Simulation summary

compound	case	method	remark	result
θ-aluminium oxide	Mo$_\text{i}$ migration, charge state +2, unpaired electrons: 2	HSE	this method missed its lab check	migration barrier along [0 1 0] 0.94 eV
diamond-cubic carbon	Ge$_\text{i}$ migration, charge state 0, unpaired electrons: 2	RPA+ on HSE06's orbitals	If the spin changes on the way, to 0 unpaired electrons, the barrier in r2SCAN could be as low as 7.22 eV, or lower if opposite spins part; If the spin changes on the way, to 0 unpaired electrons, the barrier in HSE06 could be as low as 7.20 eV, or lower if opposite spins part; The program warned of lost_moment	E$_m$ (3D) 7.93 eV
orthorhombic disilicon dinitride oxide	Sn$_\text{i}$ migration, charge state 0	HSE	-	migration barrier along [0 0 1] 0.95 eV
4H-silicon carbide	Au$_\text{i}$ migration, charge state +1	CCSD(T) embedded in RPA+	r2SCAN's value in the smaller cell, where this and the later corrections are taken, differs from the larger cell's by 0.27 eV; this method missed its lab check	(0 0 1) in-plane migration barrier 0.78 eV